According to r2SCAN+U, Sr2ZrWO6 (#2) has a quadrupole coupling size (Zr) of 10.3 MHz, a highest NQR line (Zr) of 3.09 MHz, a field gradient Vzz (W) of -17.3 ×10²¹ V/m² and a field gradient's asymmetry (W) of 0.08.
At the DFT-r2SCAN level, Hf2PdPt3 (#26) shows a states at the Fermi level of 0.30 per eV per atom.
According to DFT-r2SCAN, Y2Pd2Bi (#127) has a nearest neighbours (Pd–Pd) of 2.75 Å, a nearest neighbours (Y–Pd) of 2.93 Å and a nearest neighbours (Pd–Bi) of 3.10 Å.
At the r2SCAN+rVV10 level, CaSnSe2 (#129) shows a mean electron mass of 0.14 m_e.
At the DFT-r2SCAN level, BaPdZnGa (#160) shows an energy of formation of -0.54 eV/atom.
According to DFT-r2SCAN, La6Pt13Al4 (Im-3m) (remark: metallic, and in good metals electrons carry most of the heat) has a bulk over shear modulus of 3.21, a longitudinal sound speed of 3.94 km/s, a transverse sound speed of 1.85 km/s, a mean sound speed of 2.08 km/s, a Debye temperature of 228 K and a minimum lattice thermal conductivity of 0.58 W/(m K).
According to DFT-r2SCAN, Be2PH (#6) has an elastic constant (C11) of 152 GPa, an elastic constant (C12) of 50.3 GPa, an elastic constant (C13) of 28.2 GPa, an elastic constant (C22) of 215 GPa, an elastic constant (C23) of 28.2 GPa and an elastic constant (C33) of 137 GPa.
According to DFT-r2SCAN, AgHg4F10 (#12) has a distance to the next valence band of its spin of 0.28 eV.
According to DFT-r2SCAN, Ca6Pd5Pt (#65) has a reflectance (450 nm) of 49 %, a reflectance (550 nm) of 67 %, a reflectance (633 nm) of 73 % and a reflectance (650 nm) of 74 %.
According to DFT-r2SCAN, BaGa2As2O7 (R32) has a distance to the next valence band of 0.02 eV.
At the DFT-r2SCAN level, Hf5Ti (#44) shows an energy of formation of 0.03 eV/atom.
At the DFT-r2SCAN level, Zn2Sn2As3N (#5) shows a sunlight absorbed by an opaque piece of 63 %, a daylight through a 10 nm film of 39 %, a width of hyperbolic range of 0.00 eV and a mean interband ε2 from 800 to 2500 nm of 3.4.
According to DFT-r2SCAN, AgPt4Se8 (#216) has a nearest neighbours (Pt–Se) of 2.51 Å and a nearest neighbours (Ag–Se) of 2.58 Å.
According to DFT-r2SCAN, Ba3Ga2Sn4 (#12) has an elastic constant (C11) of 78.5 GPa, an elastic constant (C12) of 10.1 GPa, an elastic constant (C13) of 20.1 GPa, an elastic constant (C22) of 85.4 GPa, an elastic constant (C23) of 31.2 GPa and an elastic constant (C33) of 64.9 GPa.
According to r2SCAN+rVV10, CaLaAgSe3 (Cmcm) has a bulk modulus of 48 GPa.
According to DFT-r2SCAN, Ti6IrBi (#200) has an electrons per atom (filled shells, Bi 6p) of 3.8 and a band centre from the Fermi level (filled shells, Bi 6p) of -4.07 eV.